Simulation summary

When Bi on the Se site (site 4 of 6) in TeSe₃O [P1, triclinic] (1/18 substitution) is calculated with DFT-HSE06 (remark: doubtful: it includes the strain energy of another functional's geometry), the ΔE_sub is 1.22 eV.